ZrTi<sub>2</sub>Ni<sub>4</sub>P<sub>4</sub> (space group Pm)
functional: r2SCAN
atomic volume: 13.7 Å³/atom

LiBaAgAs<sub>2</sub> (space group I-4m2)
functional: HSE06
theoretical energy band gap: 0.00 eV